{"formula": "intermetallic Nd3Tl5", "sg": "Cmcm", "xc": "DFT-r2SCAN", "Bader partial charge averaged over Nd sites [e]": 1.39, "Bader partial charge averaged over Tl sites [e]": -0.83}
{"formula": "BiSiTe3", "sg": "P-31m", "xc": "r2SCAN+rVV10", "Bader partial charge averaged over Bi sites [e]": 0.80, "Bader partial charge averaged over Si sites [e]": 0.71, "Bader partial charge averaged over Te sites [e]": -0.50}
{"formula": "Ba5P2OSe", "sg": "Cmc2_1", "xc": "r2SCAN+rVV10", "Bader partial charge averaged over Ba sites [e]": 1.34, "Bader partial charge averaged over P sites [e]": -1.91, "Bader partial charge averaged over O sites [e]": -1.44, "Bader partial charge averaged over Se sites [e]": -1.43}
{"formula": "CoC2O4·2H2O", "sg": "C2/c", "xc": "r2SCAN+U+rVV10", "Bader partial charge averaged over Co sites [e]": 1.47, "Bader partial charge averaged over H sites [e]": 0.64, "Bader partial charge averaged over C sites [e]": 1.74, "Bader partial charge averaged over O sites [e]": -1.25}
{"formula": "potassium thallium gallium iodide (K2Tl3GaI6)", "sg": "C2/m", "xc": "r2SCAN+rVV10", "Bader partial charge averaged over K sites [e]": 0.82, "Bader partial charge averaged over Tl sites [e]": 0.59, "Bader partial charge averaged over Ga sites [e]": 0.58, "Bader partial charge averaged over I sites [e]": -0.66}
{"formula": "intermetallic FePd13", "sg": "C2/m", "xc": "DFT-r2SCAN", "Bader partial charge averaged over Fe sites [e]": 0.86, "Bader partial charge averaged over Pd sites [e]": -0.07}
{"formula": "Sr2BiV3O11", "sg": "P-1", "xc": "DFT-r2SCAN", "Bader partial charge averaged over Sr sites [e]": 1.69, "Bader partial charge averaged over Bi sites [e]": 2.10, "Bader partial charge averaged over V sites [e]": 2.25, "Bader partial charge averaged over O sites [e]": -1.11}
{"formula": "UCo", "sg": "I213", "xc": "DFT-r2SCAN", "Bader partial charge averaged over U sites [e]": 0.67, "Bader partial charge averaged over Co sites [e]": -0.67}
{"formula": "thallium yttrium bismuth selenide (Tl2YBiSe4)", "sg": "P2/m", "xc": "r2SCAN+rVV10", "Bader partial charge averaged over Tl sites [e]": 0.56, "Bader partial charge averaged over Y sites [e]": 1.95, "Bader partial charge averaged over Bi sites [e]": 1.17, "Bader partial charge averaged over Se sites [e]": -1.06}
{"formula": "Cs2SrP2O7", "sg": "C2/c", "xc": "DFT-r2SCAN", "Bader partial charge averaged over Cs sites [e]": 0.88, "Bader partial charge averaged over Sr sites [e]": 1.71, "Bader partial charge averaged over P sites [e]": 3.85, "Bader partial charge averaged over O sites [e]": -1.60}
{"formula": "Ca3Ag8Zn", "sg": "R3m", "xc": "DFT-r2SCAN", "Bader partial charge averaged over Ca sites [e]": 1.38, "Bader partial charge averaged over Ag sites [e]": -0.50, "Bader partial charge averaged over Zn sites [e]": -0.15}
{"formula": "C12H14FeN4O6", "sg": "P-1", "xc": "r2SCAN+rVV10", "Bader partial charge averaged over Fe sites [e]": 1.61, "Bader partial charge averaged over C sites [e]": 0.65, "Bader partial charge averaged over O sites [e]": -1.27, "Bader partial charge averaged over N sites [e]": -1.29, "Bader partial charge averaged over H sites [e]": 0.24}
{"formula": "intermetallic Y2Ni2Pt5Cu", "sg": "P4/mbm", "xc": "DFT-r2SCAN", "Bader partial charge averaged over Y sites [e]": 1.82, "Bader partial charge averaged over Ni sites [e]": -0.01, "Bader partial charge averaged over Pt sites [e]": -0.77, "Bader partial charge averaged over Cu sites [e]": 0.25}
{"formula": "intermetallic Pt9ZnIn2", "sg": "P4/mmm", "xc": "DFT-r2SCAN", "Bader partial charge averaged over Pt sites [e]": -0.35, "Bader partial charge averaged over Zn sites [e]": 0.81, "Bader partial charge averaged over In sites [e]": 1.15}
{"formula": "Ba3Pd3Au2", "sg": "Cmcm", "xc": "DFT-r2SCAN", "Bader partial charge averaged over Ba sites [e]": 1.30, "Bader partial charge averaged over Pd sites [e]": -0.75, "Bader partial charge averaged over Au sites [e]": -0.82}
{"formula": "NH4CsI2", "sg": "I41/amd", "xc": "r2SCAN+rVV10", "Bader partial charge averaged over Cs sites [e]": 0.81, "Bader partial charge averaged over N sites [e]": -1.14, "Bader partial charge averaged over H sites [e]": 0.48, "Bader partial charge averaged over I sites [e]": -0.80}
{"formula": "radium mercury fluoride (RaHgF5)", "sg": "Immm", "xc": "DFT-r2SCAN", "Bader partial charge averaged over Ra sites [e]": 1.82, "Bader partial charge averaged over Hg sites [e]": 1.61, "Bader partial charge averaged over F sites [e]": -0.69}
{"formula": "La3MgAl2O9", "sg": "P-3m1", "xc": "DFT-r2SCAN", "Bader partial charge averaged over La sites [e]": 2.16, "Bader partial charge averaged over Mg sites [e]": 1.75, "Bader partial charge averaged over Al sites [e]": 2.59, "Bader partial charge averaged over O sites [e]": -1.49}
{"formula": "cesium strontium rhodium oxide (CsSrRhO3)", "sg": "C2/m", "xc": "DFT-r2SCAN", "Bader partial charge averaged over Cs sites [e]": 0.81, "Bader partial charge averaged over Sr sites [e]": 1.59, "Bader partial charge averaged over Rh sites [e]": 1.08, "Bader partial charge averaged over O sites [e]": -1.16}
{"formula": "intermetallic La6Rh3Sn", "sg": "P2_1/m", "xc": "DFT-r2SCAN", "Bader partial charge averaged over La sites [e]": 1.21, "Bader partial charge averaged over Rh sites [e]": -1.84, "Bader partial charge averaged over Sn sites [e]": -1.74}
{"formula": "lanthanum platinum silicide (La2Pt8Si)", "sg": "Amm2", "xc": "DFT-r2SCAN", "Bader partial charge averaged over La sites [e]": 1.77, "Bader partial charge averaged over Pt sites [e]": -0.66, "Bader partial charge averaged over Si sites [e]": 1.73}
{"formula": "C16H20CoN14", "sg": "P-1", "xc": "r2SCAN+rVV10", "Bader partial charge averaged over Co sites [e]": 1.34, "Bader partial charge averaged over C sites [e]": 0.91, "Bader partial charge averaged over N sites [e]": -1.33, "Bader partial charge averaged over H sites [e]": 0.14}
{"formula": "PtCuAu2", "sg": "R3m", "xc": "DFT-r2SCAN", "Bader partial charge averaged over Pt sites [e]": -0.23, "Bader partial charge averaged over Cu sites [e]": 0.36, "Bader partial charge averaged over Au sites [e]": -0.07}
{"formula": "CrKP2Se4S3", "sg": "C2", "xc": "r2SCAN+rVV10", "Bader partial charge averaged over K sites [e]": 0.86, "Bader partial charge averaged over Cr sites [e]": 1.32, "Bader partial charge averaged over P sites [e]": 0.97, "Bader partial charge averaged over Se sites [e]": -0.47, "Bader partial charge averaged over S sites [e]": -0.74}
{"formula": "C32H16F12N6O4S8Zn", "sg": "P-1", "xc": "r2SCAN+rVV10", "Bader partial charge averaged over Zn sites [e]": 1.41, "Bader partial charge averaged over C sites [e]": 0.47, "Bader partial charge averaged over O sites [e]": -1.21, "Bader partial charge averaged over N sites [e]": -1.29, "Bader partial charge averaged over H sites [e]": 0.12, "Bader partial charge averaged over S sites [e]": 0.27}
{"formula": "HfZn2", "sg": "P63/mmc", "xc": "DFT-r2SCAN", "Bader partial charge averaged over Hf sites [e]": 1.44, "Bader partial charge averaged over Zn sites [e]": -0.72}
{"formula": "titanium copper indium carbide (Ti4CuInC2)", "sg": "P-6m2", "xc": "DFT-r2SCAN", "Bader partial charge averaged over Ti sites [e]": 1.49, "Bader partial charge averaged over Cu sites [e]": -0.99, "Bader partial charge averaged over In sites [e]": -0.83, "Bader partial charge averaged over C sites [e]": -2.08}
{"formula": "NpSe2Br2", "sg": "C2/m", "xc": "r2SCAN+rVV10", "Bader partial charge averaged over Np sites [e]": 1.96, "Bader partial charge averaged over Se sites [e]": -0.37, "Bader partial charge averaged over Br sites [e]": -0.61}
{"formula": "ruthenium aluminum germanide (Ru2AlGe)", "sg": "Fm-3m", "xc": "DFT-r2SCAN", "Bader partial charge averaged over Ru sites [e]": -1.22, "Bader partial charge averaged over Al sites [e]": 2.11, "Bader partial charge averaged over Ge sites [e]": 0.33}
{"formula": "lanthanum palladium indium germanide (La2Pd4InGe3)", "sg": "P-4m2", "xc": "DFT-r2SCAN", "Bader partial charge averaged over La sites [e]": 1.62, "Bader partial charge averaged over Pd sites [e]": -0.78, "Bader partial charge averaged over In sites [e]": 0.33, "Bader partial charge averaged over Ge sites [e]": -0.15}
{"formula": "intermetallic Sc2Ni4Ga3", "sg": "Cmce", "xc": "DFT-r2SCAN", "Bader partial charge averaged over Sc sites [e]": 1.58, "Bader partial charge averaged over Ni sites [e]": -0.70, "Bader partial charge averaged over Ga sites [e]": -0.11}
{"formula": "Y8Se3S4", "sg": "C2/m", "xc": "DFT-r2SCAN", "Bader partial charge averaged over Y sites [e]": 1.55, "Bader partial charge averaged over Se sites [e]": -1.72, "Bader partial charge averaged over S sites [e]": -1.81}